formula	space group	functional	R(450 nm) [%]	R(550 nm) [%]	R(633 nm) [%]	R(650 nm) [%]
Zr4InGe	P4/mcc	r2SCAN	46	50	52	53